{"formula": "monoclinic Al2BrGaGe3Na4O12", "sg": "Cc, #9", "case": "(100) face", "xc": "r2SCAN", "remark": "may be polar", "surface energy σ [J/m^2]": 1.17}
{"formula": "rhombohedral Co9Hf2Zr", "sg": "R-3m, #166", "case": "(01-18) face", "xc": "r2SCAN", "surface energy σ [J/m^2]": 2.41}
{"formula": "Ti4ON", "sg": "P2/m", "case": "(10-1) surface", "xc": "r2SCAN", "surface energy σ [J/m^2]": 2.25}
{"formula": "hexagonal AlB6V2", "sg": "P6/mmm, #191", "case": "(0001) face", "xc": "r2SCAN", "surface energy σ [J/m^2]": 1.44}
{"formula": "Fe5B2", "sg": "C2/c", "case": "(40-1) surface", "xc": "r2SCAN+rVV10", "surface energy σ [J/m^2]": 3.13}
{"formula": "orthorhombic scandium(III) selenide (Sc2Se3)", "sg": "Fddd, #70", "case": "(103) face", "xc": "r2SCAN+rVV10", "surface energy σ [J/m^2]": 0.62}
{"formula": "LSO (LSO)", "case": "(10-1) face", "xc": "r2SCAN", "surface energy σ [J/m^2]": 1.15}
{"formula": "monoclinic BaO6W2", "sg": "C2/m, #12", "case": "(001) face", "xc": "r2SCAN", "surface energy σ [J/m^2]": 0.83}
{"formula": "monoclinic AlSe3Y", "sg": "P21/c, #14", "case": "(22-1) face", "xc": "r2SCAN", "surface energy σ [J/m^2]": 0.48}
{"formula": "LaGaBi2", "sg": "P6/mmm", "case": "(11-21) surface", "xc": "r2SCAN", "surface energy σ [J/m^2]": 0.70}
{"formula": "Zn2GeSiP4", "sg": "I-4", "case": "(100) surface", "xc": "r2SCAN+rVV10", "surface energy σ [J/m^2]": 1.20}
{"formula": "tetragonal Ta7W5", "sg": "P4/mmm, #123", "case": "(110) face", "xc": "r2SCAN", "surface energy σ [J/m^2]": 2.93}
{"formula": "rhombohedral Au5SbSn4", "sg": "R-3m, #166", "case": "(10-14) face", "xc": "r2SCAN", "surface energy σ [J/m^2]": 0.61}
{"formula": "tetragonal Al2CTe", "sg": "I-42d, #122", "case": "(103) face", "xc": "r2SCAN+rVV10", "surface energy σ [J/m^2]": 1.29}
{"formula": "orthorhombic CSc3Zn", "sg": "Imma, #74", "case": "(110) face", "xc": "r2SCAN", "remark": "perhaps lowered by a distortion", "surface energy σ [J/m^2]": 1.57}
{"formula": "rhombohedral ordered HgTe0.5S0.5", "sg": "R3m, #160", "case": "(11-20) face", "xc": "r2SCAN+rVV10", "surface energy σ [J/m^2]": 0.18}
{"formula": "Sc2CoCuSn2", "sg": "Pmc21", "case": "(102) surface, no spin", "xc": "PBEsol", "surface energy σ [J/m^2]": 1.37}
{"formula": "tetragonal Au2Mg3", "sg": "I4/mmm, #139", "case": "(107) face", "xc": "r2SCAN", "surface energy σ [J/m^2]": 0.90}
{"formula": "alpha-La2O6W", "case": "(011) face", "xc": "r2SCAN", "remark": "perhaps lowered by a distortion", "surface energy σ [J/m^2]": 0.85}
{"formula": "rutile ruthenium dioxide", "case": "(101) face", "xc": "r2SCAN", "surface energy σ [J/m^2]": 1.60}
{"formula": "rhombohedral Mg3MnNi8", "sg": "R3m, #160", "case": "(10-17) face", "xc": "r2SCAN", "surface energy σ [J/m^2]": 1.90}
{"formula": "tetragonal AlNaSe2", "sg": "I4/mcm, #140", "case": "(100) face", "xc": "r2SCAN", "surface energy σ [J/m^2]": 0.19}
{"formula": "orthorhombic Ge5Y3", "case": "(133) face", "xc": "r2SCAN", "surface energy σ [J/m^2]": 0.88}
{"formula": "monoclinic Cu2Ga2SSe3", "sg": "C2, #5", "case": "(30-1) face", "xc": "r2SCAN+rVV10", "surface energy σ [J/m^2]": 0.65}
{"formula": "cubic Hf3MgN4", "sg": "Pm-3m, #221", "case": "(100) face", "xc": "r2SCAN", "surface energy σ [J/m^2]": 1.61}
{"formula": "tetragonal ordered Ti2Ga2.5Al0.5", "sg": "P4/m, #83", "case": "(310) face", "xc": "r2SCAN", "surface energy σ [J/m^2]": 1.70}
{"formula": "orthorhombic AlReSc", "sg": "Imma, #74", "case": "(121) face", "xc": "r2SCAN", "surface energy σ [J/m^2]": 2.00}
{"formula": "orthorhombic InOSc2", "sg": "Cmcm, #63", "case": "(001) face", "xc": "r2SCAN", "surface energy σ [J/m^2]": 1.28}
{"formula": "CdZn7O8", "sg": "P3m1", "case": "(10-10) surface", "xc": "r2SCAN", "surface energy σ [J/m^2]": 1.02}
{"formula": "monoclinic AgO2Pt", "sg": "P2/m, #10", "case": "(10-1) face", "xc": "r2SCAN", "remark": "perhaps lowered by a distortion", "surface energy σ [J/m^2]": 0.68}
{"formula": "tetragonal Mg3MnTe4", "sg": "P-4m2, #115", "case": "(001) face", "xc": "r2SCAN", "surface energy σ [J/m^2]": 0.52}
{"formula": "rhombohedral In3Se2", "sg": "R-3m, #166", "case": "(10-17) face", "xc": "r2SCAN+rVV10", "surface energy σ [J/m^2]": 0.39}